We ran r2SCAN on the neutral point defect v(Yb) (12-fold site) in Yb3Cu4Si4 [#12] (33-atom simulation cell) (remark: doubtful: the average over energy may be far from the value at the Fermi level itself, and can even change the other way) and found that its density of states within about 0.4 eV of the Fermi level is 2.881 states/eV per atom.

We ran BEEF-vdW on the neutral point defect v(Nb) (next to 1 Ga, 2 Nb and 3 Sn) in Nb10Ga3Sn3 [#1] (32-atom simulation cell) and found that its density of states within about 0.4 eV of the Fermi level is 0.659 states/eV per atom.

We ran r2SCAN on Ge substituting for Sn (site 4 of 4) in SrMg2Sn4 [P-1] (1 in 16) and found that its density of states within about 0.4 eV of the Fermi level is 0.361 states/eV per atom.

We ran LDA on Cu4Al3 [#160] (remark: doubtful) and found that its density of states within about 0.4 eV of the Fermi level is 0.267 states/eV per atom.

We ran r2SCAN on ZrN [#139] (at a (001) biaxial strain of +1.6%) and found that its density of states within about 0.4 eV of the Fermi level is 0.318 states/eV per atom.

We ran SOGGA on La2RuRh3Si2P2 [#5] and found that its density of states within about 0.4 eV of the Fermi level is 0.511 states/eV per atom and its energy of mixing from LaRu2SiP and LaRh2SiP in the I4mm structure is -0.312 meV/atom.

We ran HSE06 on the point defect Na(Sn) in Au5Sn [#155] (on 1 of 4 sublattice sites) (remark: doubtful) and found that its density of states within about 0.4 eV of the Fermi level is 0.280 states/eV per atom.

When the neutral point defect v(Nb) in Hf2NbAl [#123] (32-atom simulation cell) is calculated with HSE06, the density of states within about 0.4 eV of the Fermi level is 0.773 states/eV per atom.

When L12 AuCu3 [Pm-3m] is calculated with vdW-DF-C09, the density of states within about 0.4 eV of the Fermi level is 0.277 states/eV per atom.

We ran HSE06 on Ti2Ir13Rh [#132] (middle one of the dopant pairs) and found that its density of states within about 0.4 eV of the Fermi level is 0.538 states/eV per atom.

When the point defect Bi(Sb) in CaPtSb [#62] (on 1 of 8 sublattice sites) is calculated with r2SCAN, the density of states within about 0.4 eV of the Fermi level is 0.368 states/eV per atom.

We ran r2SCAN on the neutral point defect Ar(i) in SrPt3P [#12] (30-atom simulation cell) and found that its density of states within about 0.4 eV of the Fermi level is 0.315 states/eV per atom.

When Nb5Se2 [#139] is calculated with optPBE-vdW, the density of states within about 0.4 eV of the Fermi level is 0.741 states/eV per atom.

When the neutral point defect Ti(V) in a sheet of TiV2Se6 (27-atom simulation cell) is calculated with LDA, the density of states within about 0.4 eV of the Fermi level is 0.563 states/eV per atom, the spin polarisation near the Fermi level is 14.23 % and the largest spin moment on one atom is 0.793 μB.

We ran r2SCAN on Y2Rh4AlGe3 [#115] and found that its density of states within about 0.4 eV of the Fermi level is 0.550 states/eV per atom.

We ran LDA on the point defect As(Sb) in B2 USb (on 1 of 16 sublattice sites) and found that its density of states within about 0.4 eV of the Fermi level is 2.792 states/eV per atom, its spin polarisation near the Fermi level is 70.24 %, its net spin moment of the cell is 40.7 μB and its largest spin moment on one atom is 2.162 μB.

When the point defect Zr(Pt) in PtTe [#166] (on 1 of 14 sublattice sites) is calculated with rVV10, the density of states within about 0.4 eV of the Fermi level is 0.533 states/eV per atom.

We ran optB88-vdW on Ta substituting for Al in Pt2CuAl [P4/mmm] (1 in 8) and found that its density of states within about 0.4 eV of the Fermi level is 0.240 states/eV per atom.

When the neutral point defect v(La) in LaIr2Ge [#141] (32-atom simulation cell) is calculated with r2SCAN, the density of states within about 0.4 eV of the Fermi level is 0.447 states/eV per atom.

We ran SCAN on Zr2MoGe6 [#21] and found that its density of states within about 0.4 eV of the Fermi level is 0.307 states/eV per atom.

When Cu6NbWTe8 [P-4m2] is calculated with HSEsol, the density of states within about 0.4 eV of the Fermi level is 0.433 states/eV per atom.

We ran r2SCAN+SOC on the point defect La(Ca) (next to 4 Ca and 12 Pd) in BaCa3Pd8 [#156] (on 1 of 9 sublattice sites) and found that its density of states within about 0.4 eV of the Fermi level is 0.356 states/eV per atom.

We ran r2SCAN-L on the neutral point defect Al(Nb) in NbNiCuAl [#216] (32-atom simulation cell) and found that its density of states within about 0.4 eV of the Fermi level is 0.462 states/eV per atom.

We ran LDA on a neutral Zr vacancy (site 2 of 3) in Zr3TiC2Sn2 [P3m1] (32-atom cell) and found that its density of states within about 0.4 eV of the Fermi level is 0.372 states/eV per atom.

When Pd5Te2 [C2/m] is calculated with SG4, the density of states within about 0.4 eV of the Fermi level is 0.552 states/eV per atom.

When Co3GaAl3 [R-3m] is calculated with OFR2, the density of states within about 0.4 eV of the Fermi level is 0.465 states/eV per atom, the spin polarisation near the Fermi level is 18.46 % and the largest spin moment on one atom is 0.319 μB.

When Hf substituting for U in UReB4 [Cmmm] (1 in 4) is calculated with LDA, the density of states within about 0.4 eV of the Fermi level is 0.641 states/eV per atom.

We ran HSE06 on the neutral point defect Al(Pt) (9-fold site) in BaPt4Al6 [#187] (33-atom simulation cell) and found that its density of states within about 0.4 eV of the Fermi level is 0.273 states/eV per atom.

We ran PBEsol on a neutral B interstitial in Hf2ZrAgN [P4/mmm] (30-atom cell) and found that its density of states within about 0.4 eV of the Fermi level is 0.502 states/eV per atom.

We ran HSE06 on the neutral point defect Fe(Co) in ZrFeCo4 [#216] (24-atom simulation cell) and found that its density of states within about 0.4 eV of the Fermi level is 0.315 states/eV per atom, its spin polarisation near the Fermi level is 8.71 %, its net spin moment of the cell is 39.06 μB and its largest spin moment on one atom is 3.306 μB.

We ran r2SCAN on YAuBi2 [#123] and found that its density of states within about 0.4 eV of the Fermi level is 0.450 states/eV per atom.

We ran r2SCAN+SOC on the neutral point defect v(Sn) in MgLa9Sn2 [#123] (24-atom simulation cell) (remark: doubtful: the average over energy may be far from the value at the Fermi level itself, and can even change the other way) and found that its density of states within about 0.4 eV of the Fermi level is 1.350 states/eV per atom.